Computed values

Formula	System	Functional	Remark	Change in apparent activation energy relative to the clean surface, both measured from the gas phase [eV]
*SiH3CH3 decomposition to *CH3 + *SiH3 over the Si-terminated (10-12) facet of NbSi2 already covered by 16.9 Nb adatoms per nm²	periodic surface cell of 1.53 square nanometres	rev-vdW-DF2	this method missed its lab check on clean surfaces' barriers; the surface itself rearranges; the layer rearranges into a lower form than its reference; the layer is metastable; the clean surface was searched harder than the layer; only an estimate, as no saddle converged	-2.18
reaction Ru(C2H5)Cp(CO)2* → RuCp(CO)2* + C2H5* on Ru(10-15) precovered with 8.9 O per nm²	periodic surface cell of 1.69 square nanometres	rev-vdW-DF2	this method missed its lab check on clean surfaces' barriers; the layer has a lower arrangement that the search missed; the program warned about an electronic state; the layer rearranges into a higher form than its reference, and a lower one may exist; the search may have missed a lower arrangement of the layer; it binds differently on the clean surface	1.62
SiH3Cl* dissociation to SiH2Cl* + H* on the Ru/Si termination of CsCl-type RuSi(110), Si-precovered at 14.4 nm⁻²	periodic surface cell of 0.97 square nanometres	r²SCAN+rVV10//rev-vdW-DF2	the same calculation in rev-vdW-DF2 missed its lab check on clean surfaces' barriers; it binds differently on the clean surface	1.88
reaction Si2Cl6* → 2 SiCl3* on Ni/Si-terminated NiSi(111) precovered with 1.7 CH2CHCH2 per nm²	periodic surface cell of 1.16 square nanometres	optB88-vdW//rev-vdW-DF2	the same calculation in rev-vdW-DF2 missed its lab check on clean surfaces' barriers; the layer rearranges into a higher form than its reference, and a lower one may exist; DFT didn't follow the whole path; the clean surface's value is doubtful; it binds differently on the clean surface	0.33